Compound  System  Method  Remark  Most stable defect charge state with the Fermi energy at the top of the silicon valence band [e]  Stable charge state with the Fermi level at the conduction band minimum of Si [e]
interstitial H near the interfaces of the HfO2/SiO2 stack on Si(110)  0.6 Å into the Si from interface 1, the upper (110) face of Si against SiO2, bonded to 1 Si at charge +1, bonded to 1 Si at charge -1  TASK  one site in one model; shallow levels aren't counted; its depth differs with its charge  1  -1
Si dangling bond (backed by two O and one Si) with added O near the interface of SiO2 on Si(001) (model 2)  0.9 Å into the amorphous SiO2 from interface 1  TASK  one site in one model; shallow levels aren't counted; a lower structure may be missing; the passivant also bonds to other atoms  1  -1
N replacing Si near the interface of Si4O5N2 on Si(001)  2.1 Å into the Si from interface 1  DFT (r2SCAN)  one site in one model; shallow levels aren't counted; includes a wider rearrangement of the stack  1  0.00